{"compound": "Fe1 Li4 O6 Sb1", "space_group": "C2", "method": "r²SCAN+U shifted to the HSE06 gap", "refractive index extrapolated to infinite wavelength": 1.88, "high-frequency dielectric constant": 3.53, "real part of the complex refractive index at 589 nm": 1.92, "long-wavelength Δn": 0.066, "birefringence at a wavelength of 589 nm": 0.075, "Abbe number (ν_d)": 30}
{"compound": "I1 Re1 Th1", "space_group": "R-3m", "method": "r²SCAN+rVV10", "C_abs/V of a small sphere in water (400–700 nm) [μm²/μm³]": 10, "C_abs/V of a small sphere in water (700–1350 nm) [μm²/μm³]": 5.3}
{"compound": "Ga2 Pd1 Sr1", "space_group": "R-3m", "method": "r²SCAN", "magnetization [T]": 0.079, "P(E_F) [%]": 28}
{"compound": "In1 Ir5 Si2 Y2", "space_group": "P4/mbm", "method": "r²SCAN", "⟨q_Bader⟩(Y) [e]": 1.81, "⟨q_Bader⟩(Ir) [e]": -1.33, "⟨q_Bader⟩(In) [e]": 0.67, "⟨q_Bader⟩(Si) [e]": 1.19}
{"compound": "Ge1 Ir1 Y1", "space_group": "P4/nmm", "method": "r²SCAN", "real dielectric function ε_1(633 nm)": 12, "dielectric loss factor ε″ at 633 nm wavelength": 18}
{"compound": "SrY5", "space_group": "Cm", "method": "r²SCAN", "minimum Y–Y interatomic distance [Å]": 3.51, "shortest Sr–Y bond length [Å]": 3.62}
{"compound": "In1 La3 O6", "space_group": "Cmc2₁", "method": "r²SCAN", "m*_DOS (electrons) [m_e]": 0.58, "effective DOS N_c (T = 300 K) [cm^-3]": 1.1e+19, "CB1–CB2 separation [eV]": 1.26, "hole eff. mass [m_e]": 4.3, "DOS effective mass m*_DOS (holes) [m_e]": 8.3, "effective density of states in the valence band at 300 K [cm^-3]": 6e+20}
{"compound": "Ni1 Pu2 Rb1 S4", "space_group": "Cmcm", "method": "r²SCAN", "(ρλ)_max (worst transport axis) [×10⁻¹⁶ Ω m²]": 213, "transport spin polarisation [%]": 100}